First-principles data

Within HSE, the (100) surface plane of Ag2CuN4O12 (P-1) (2 O (out of NO3) termination above NO, half a layer of O and N, from the bulk band edges) is found to have an electron affinity of 4.74 eV.
H at an interstitial site in Pt4ZrHf2Sb4 (I-42m) was studied in HSE, where its transition level above valence band (+1/-1) equals 0.99 eV and its transition level below conduction band (+1/-1) equals 0.47 eV.